DFT results

a collision-limit estimate on ωB97M(2)//PBE0-D3(BJ) gives the gas-phase reaction [Ga(NHMe)3]2 → 2 Ga(NHMe)3 (remark: not checked against measurements) a log10 of an upper bound on the high-pressure rate constant in s⁻¹ (200 °C) of 2.5, a log10 of an upper bound on the high-pressure rate constant in s⁻¹ (300 °C) of 5.6 and a log10 of an upper bound on the high-pressure rate constant in s⁻¹ (400 °C) of 7.7.
a collision-limit estimate on CCSD(T)//PBE0-D3(BJ) gives the gas-phase reaction SnCl(OH)3 → SnCl(OH)2 + OH (remark: not checked against measurements) a log10 of an upper bound on the high-pressure rate constant in s⁻¹ (200 °C) of -23.2, a log10 of an upper bound on the high-pressure rate constant in s⁻¹ (300 °C) of -16.1 and a log10 of an upper bound on the high-pressure rate constant in s⁻¹ (400 °C) of -11.2.
a collision-limit estimate on PBE0-D3(BJ) predicts that the gas-phase reaction BH2(OiPr) → BH2 + OiPr (remark: not checked against measurements) has a log10 of an upper bound on the high-pressure rate constant in s⁻¹ (200 °C) of -44.5, a log10 of an upper bound on the high-pressure rate constant in s⁻¹ (300 °C) of -33.4 and a log10 of an upper bound on the high-pressure rate constant in s⁻¹ (400 °C) of -25.6.
a collision-limit estimate on ωB97M(2)//PBE0-D3(BJ) predicts that the gas-phase reaction [ZnCl(NH2)]2 → 2 ZnCl(NH2) (remark: not checked against measurements) has a log10 of an upper bound on the high-pressure rate constant in s⁻¹ (200 °C) of 0.9, a log10 of an upper bound on the high-pressure rate constant in s⁻¹ (300 °C) of 4.2 and a log10 of an upper bound on the high-pressure rate constant in s⁻¹ (400 °C) of 6.4.
a collision-limit estimate on CCSD(T)//PBE0-D3(BJ) gives the gas-phase reaction CoCp(CO)(CNMe) → CoCp(CO) + CNMe (CNMe: methyl isocyanide) (remark: not checked against measurements; a large T1 diagnostic) a log10 of an upper bound on the high-pressure rate constant in s⁻¹ (200 °C) of -2.0, a log10 of an upper bound on the high-pressure rate constant in s⁻¹ (300 °C) of 1.6 and a log10 of an upper bound on the high-pressure rate constant in s⁻¹ (400 °C) of 4.0.
a collision-limit estimate on r2SCAN-D4//PBE0-D3(BJ) gives the gas-phase reaction InMe3(OH2) → InMe3 + H2O (remark: not checked against measurements) a log10 of an upper bound on the high-pressure rate constant in s⁻¹ (200 °C) of 11.8, a log10 of an upper bound on the high-pressure rate constant in s⁻¹ (300 °C) of 12.6 and a log10 of an upper bound on the high-pressure rate constant in s⁻¹ (400 °C) of 13.1.
a collision-limit estimate on CCSD(T)//PBE0-D3(BJ) gives the gas-phase reaction [BH2(SMe)]2 → 2 BH2(SMe) (remark: not checked against measurements; at the collision or kT/h limit) a log10 of an upper bound on the high-pressure rate constant in s⁻¹ (400 °C) of 13.1.
a collision-limit estimate on ωB97M(2)//PBE0-D3(BJ) gives the gas-phase reaction HfCl(OiPr)3 → Hf(OiPr)3 + Cl (remark: not checked against measurements) a log10 of an upper bound on the high-pressure rate constant in s⁻¹ (200 °C) of -39.8, a log10 of an upper bound on the high-pressure rate constant in s⁻¹ (300 °C) of -29.8 and a log10 of an upper bound on the high-pressure rate constant in s⁻¹ (400 °C) of -22.7.
a collision-limit estimate on r2SCAN-D4//PBE0-D3(BJ) gives the gas-phase reaction TaI4 → TaI3 + I (remark: not checked against measurements) a log10 of an upper bound on the high-pressure rate constant in s⁻¹ (200 °C) of -15.7, a log10 of an upper bound on the high-pressure rate constant in s⁻¹ (300 °C) of -9.9 and a log10 of an upper bound on the high-pressure rate constant in s⁻¹ (400 °C) of -5.8.
a collision-limit estimate on PBE0-D3(BJ) gives the gas-phase reaction SnHCl3 → SnCl3 + H (remark: not checked against measurements) a log10 of an upper bound on the high-pressure rate constant in s⁻¹ (200 °C) of -13.8, a log10 of an upper bound on the high-pressure rate constant in s⁻¹ (300 °C) of -8.5 and a log10 of an upper bound on the high-pressure rate constant in s⁻¹ (400 °C) of -4.7.
a collision-limit estimate on ωB97M(2)//PBE0-D3(BJ) gives the gas-phase reaction [InF3]2 → 2 InF3 (remark: not checked against measurements) a log10 of an upper bound on the high-pressure rate constant in s⁻¹ (200 °C) of -3.8, a log10 of an upper bound on the high-pressure rate constant in s⁻¹ (300 °C) of 0.1 and a log10 of an upper bound on the high-pressure rate constant in s⁻¹ (400 °C) of 2.8.
a collision-limit estimate on PBE0-D3(BJ) gives the gas-phase reaction Ir(C5Me5)(chd) → Ir(chd) + C5Me5 (chd: 1,3-cyclohexadiene) (remark: not checked against measurements) a log10 of an upper bound on the high-pressure rate constant in s⁻¹ (200 °C) of -34.6, a log10 of an upper bound on the high-pressure rate constant in s⁻¹ (300 °C) of -24.7 and a log10 of an upper bound on the high-pressure rate constant in s⁻¹ (400 °C) of -17.8.
a collision-limit estimate on PBE0-D3(BJ) predicts that the gas-phase reaction SrI2 → SrI + I (remark: not checked against measurements) has a log10 of an upper bound on the high-pressure rate constant in s⁻¹ (200 °C) of -22.1, a log10 of an upper bound on the high-pressure rate constant in s⁻¹ (300 °C) of -15.4 and a log10 of an upper bound on the high-pressure rate constant in s⁻¹ (400 °C) of -10.8.
a collision-limit estimate on ωB97M(2)//PBE0-D3(BJ) predicts that the gas-phase reaction PMe2(iPr) → PMe2 + iPr (remark: not checked against measurements) has a log10 of an upper bound on the high-pressure rate constant in s⁻¹ (200 °C) of -12.4, a log10 of an upper bound on the high-pressure rate constant in s⁻¹ (300 °C) of -6.7 and a log10 of an upper bound on the high-pressure rate constant in s⁻¹ (400 °C) of -2.8.
a collision-limit estimate on CCSD(T)//PBE0-D3(BJ) gives the gas-phase reaction PMe2(OtBu) → PMe2 + OtBu (remark: not checked against measurements) a log10 of an upper bound on the high-pressure rate constant in s⁻¹ (200 °C) of -20.0, a log10 of an upper bound on the high-pressure rate constant in s⁻¹ (300 °C) of -13.1 and a log10 of an upper bound on the high-pressure rate constant in s⁻¹ (400 °C) of -8.2.
a collision-limit estimate on PBE0-D3(BJ) gives the gas-phase reaction IrCp(CO)(NCMe) → IrCp(CO) + MeCN (NCMe: acetonitrile) (remark: not checked against measurements; a ground state's spin is unsure) a log10 of an upper bound on the high-pressure rate constant in s⁻¹ (200 °C) of 0.1, a log10 of an upper bound on the high-pressure rate constant in s⁻¹ (300 °C) of 3.2 and a log10 of an upper bound on the high-pressure rate constant in s⁻¹ (400 °C) of 5.4.
a collision-limit estimate on PBE0-D3(BJ) gives the gas-phase reaction WCl(NMe2)5 → WCl(NMe2)4 + NMe2 (remark: not checked against measurements) a log10 of an upper bound on the high-pressure rate constant in s⁻¹ (200 °C) of 2.2, a log10 of an upper bound on the high-pressure rate constant in s⁻¹ (300 °C) of 5.5 and a log10 of an upper bound on the high-pressure rate constant in s⁻¹ (400 °C) of 7.7.
a collision-limit estimate on CCSD(T)//PBE0-D3(BJ) predicts that the gas-phase reaction Ag(hfac) → Ag + hfac (hfac: hexafluoroacetylacetonato) (remark: not checked against measurements) has a log10 of an upper bound on the high-pressure rate constant in s⁻¹ (200 °C) of -13.9, a log10 of an upper bound on the high-pressure rate constant in s⁻¹ (300 °C) of -8.4 and a log10 of an upper bound on the high-pressure rate constant in s⁻¹ (400 °C) of -4.6.
a collision-limit estimate on ωB97M-V//PBE0-D3(BJ) gives the gas-phase reaction WEt5 → WEt4 + Et (remark: not checked against measurements) a log10 of an upper bound on the high-pressure rate constant in s⁻¹ (200 °C) of 3.4, a log10 of an upper bound on the high-pressure rate constant in s⁻¹ (300 °C) of 6.3 and a log10 of an upper bound on the high-pressure rate constant in s⁻¹ (400 °C) of 8.3.
a collision-limit estimate on ωB97M-V//PBE0-D3(BJ) gives the gas-phase reaction [W(OH)5]2 → 2 W(OH)5 (remark: not checked against measurements; a ground state's spin is unsure) a log10 of an upper bound on the high-pressure rate constant in s⁻¹ (200 °C) of 8.3, a log10 of an upper bound on the high-pressure rate constant in s⁻¹ (300 °C) of 10.4 and a log10 of an upper bound on the high-pressure rate constant in s⁻¹ (400 °C) of 11.9.
a collision-limit estimate on PBE0-D3(BJ) gives the gas-phase reaction [AlHCl2]2 → 2 AlHCl2 (remark: not checked against measurements) a log10 of an upper bound on the high-pressure rate constant in s⁻¹ (200 °C) of 4.3, a log10 of an upper bound on the high-pressure rate constant in s⁻¹ (300 °C) of 6.8 and a log10 of an upper bound on the high-pressure rate constant in s⁻¹ (400 °C) of 8.5.
a collision-limit estimate on CCSD(T)//PBE0-D3(BJ) predicts that the gas-phase reaction ZnMe(OSiH3) → ZnMe + OSiH3 (remark: not checked against measurements) has a log10 of an upper bound on the high-pressure rate constant in s⁻¹ (200 °C) of -35.1, a log10 of an upper bound on the high-pressure rate constant in s⁻¹ (300 °C) of -25.9 and a log10 of an upper bound on the high-pressure rate constant in s⁻¹ (400 °C) of -19.4.
a collision-limit estimate on r2SCAN-D4//PBE0-D3(BJ) gives the gas-phase reaction SbH2(SiH3) → SbH2 + SiH3 (remark: not checked against measurements) a log10 of an upper bound on the high-pressure rate constant in s⁻¹ (200 °C) of -7.7, a log10 of an upper bound on the high-pressure rate constant in s⁻¹ (300 °C) of -3.4 and a log10 of an upper bound on the high-pressure rate constant in s⁻¹ (400 °C) of -0.3.
a collision-limit estimate on ωB97M(2)//PBE0-D3(BJ) gives the gas-phase reaction Hf(NCO)(OMe)3 → Hf(OMe)3 + NCO (remark: not checked against measurements) a log10 of an upper bound on the high-pressure rate constant in s⁻¹ (200 °C) of -37.8, a log10 of an upper bound on the high-pressure rate constant in s⁻¹ (300 °C) of -27.6 and a log10 of an upper bound on the high-pressure rate constant in s⁻¹ (400 °C) of -20.4.
a collision-limit estimate on PBE0-D3(BJ) gives the gas-phase reaction GaCl2(OiPr) → GaCl(OiPr) + Cl (remark: not checked against measurements) a log10 of an upper bound on the high-pressure rate constant in s⁻¹ (200 °C) of -27.7, a log10 of an upper bound on the high-pressure rate constant in s⁻¹ (300 °C) of -20.0 and a log10 of an upper bound on the high-pressure rate constant in s⁻¹ (400 °C) of -14.5.
a collision-limit estimate on ωB97M-V//PBE0-D3(BJ) gives the gas-phase reaction GaMe2(hfac) → GaMe2 + hfac (hfac: hexafluoroacetylacetonato) (remark: not checked against measurements) a log10 of an upper bound on the high-pressure rate constant in s⁻¹ (200 °C) of -31.4, a log10 of an upper bound on the high-pressure rate constant in s⁻¹ (300 °C) of -22.2 and a log10 of an upper bound on the high-pressure rate constant in s⁻¹ (400 °C) of -15.8.
a collision-limit estimate on r2SCAN-D4//PBE0-D3(BJ) gives the gas-phase reaction CoCp(CO)(thf) → CoCp(CO) + THF (thf: tetrahydrofuran) (remark: not checked against measurements; a ground state's spin is unsure; at the collision or kT/h limit) a log10 of an upper bound on the high-pressure rate constant in s⁻¹ (200 °C) of 13.0.
a collision-limit estimate on r2SCAN-D4//PBE0-D3(BJ) gives the gas-phase reaction SnCl3(NCO) → SnCl3 + NCO (remark: not checked against measurements) a log10 of an upper bound on the high-pressure rate constant in s⁻¹ (200 °C) of -17.3, a log10 of an upper bound on the high-pressure rate constant in s⁻¹ (300 °C) of -11.1 and a log10 of an upper bound on the high-pressure rate constant in s⁻¹ (400 °C) of -6.8.
a collision-limit estimate on ωB97M(2)//PBE0-D3(BJ) predicts that the gas-phase reaction AgCl(NMe3) → AgCl + NMe3 (remark: not checked against measurements) has a log10 of an upper bound on the high-pressure rate constant in s⁻¹ (200 °C) of 2.5, a log10 of an upper bound on the high-pressure rate constant in s⁻¹ (300 °C) of 5.2 and a log10 of an upper bound on the high-pressure rate constant in s⁻¹ (400 °C) of 7.0.
a collision-limit estimate on CCSD(T)//PBE0-D3(BJ) gives the gas-phase reaction AsMe2(NMe2) → AsMe2 + NMe2 (remark: not checked against measurements) a log10 of an upper bound on the high-pressure rate constant in s⁻¹ (200 °C) of -7.3, a log10 of an upper bound on the high-pressure rate constant in s⁻¹ (300 °C) of -2.7 and a log10 of an upper bound on the high-pressure rate constant in s⁻¹ (400 °C) of 0.5.
a collision-limit estimate on r2SCAN-D4//PBE0-D3(BJ) gives the gas-phase reaction Pt(EtCp)2 → Pt(EtCp) + EtCp (remark: not checked against measurements) a log10 of an upper bound on the high-pressure rate constant in s⁻¹ (200 °C) of -12.4, a log10 of an upper bound on the high-pressure rate constant in s⁻¹ (300 °C) of -6.5 and a log10 of an upper bound on the high-pressure rate constant in s⁻¹ (400 °C) of -2.3.
a collision-limit estimate on PBE0-D3(BJ) gives the gas-phase reaction ReCp(CO)2(NMe3) → ReCp(CO)(NMe3) + CO (remark: not checked against measurements) a log10 of an upper bound on the high-pressure rate constant in s⁻¹ (200 °C) of -13.2, a log10 of an upper bound on the high-pressure rate constant in s⁻¹ (300 °C) of -7.6 and a log10 of an upper bound on the high-pressure rate constant in s⁻¹ (400 °C) of -3.7.